ordered Zr0.5Ti0.5SiO4 [I-4m2] | rigid-ion Morse (force field) | enthalpy of mixing ΔH_mix from the I41/amd end members ZrSiO4 and TiSiO4: 47.09 meV/atom